further O atom added to Ru(0001) with an existing O coverage of 9.8 atoms nm⁻², A = 1.02 nm² by RPBE//rev-vdW-DF2 (remark: the same calculation in rev-vdW-DF2 missed its lab check on clean surfaces) -> E_f (vs. H2O(g), H2(g)) 0.73 eV, shift in adsorption energy vs. the clean surface (positive if weaker) 0.91 eV
methylated amorphous SiO2 with 2.8 Si-CH3/nm² and 1.4 OH/nm² (model of SiOCH), trimethoxy(propyl)silane adsorbed, supercell area of 1.45 nm² by ωB97M-V//r2SCAN+rVV10 (remark: not checked against measurements; one patch of a glass that a learned potential made; the slab may have a lower form) -> energy change on adsorption of the intact molecule (negative if bound) -1.05 eV